Computed values

When H_i near the a-SiO2/1L-MoS2 interface (within amorphous SiO2, 7.7 Å off interface 2, attached to 1 O in charge state q = +1, to 1 Si in charge state q = -1) is calculated with TASK (remark: one site in one model; a metastable level in HSE06; the same calculation in HSE06 missed its lab check), the CTL (0/-1) referenced to the VBM of single-layer MoS2 is 1.21 eV.
We ran r2SCAN+rVV10 on an O vacancy near the interface of amorphous Al2O3 on single-layer MoS2 (at a depth of 2.6 Å in amorphous Al2O3 from interface 2, 3-fold coordinated by Al) (remark: one site in one model; one charge is only metastable; the same calculation in HSE06 missed its lab check) and found that its CTL (+1/0) referenced to the VBM of single-layer MoS2 is 1.81 eV.